Computed values

* parallel-plate capacitor of wurtzite-type Al0.67Sc0.33N(0001) with both Nb(111) plates grounded, 8 cation planes thick, ordered alloy with zigzag chains of the rarer cation, bcc Nb strained to fit the film, abrupt single-domain model, at the interface that the polarization points away from: r2SCAN+rVV10 (remark: not checked against measurements; the electrode is strained by up to 5.3%) interfacial Sc–Nb contact density (Sc in the film, Nb in the electrode) 13.3 per nm², shortest Sc(film)–Nb(electrode) distance 2.68 Å, avg. contact length, film Sc to electrode Nb 3.39 Å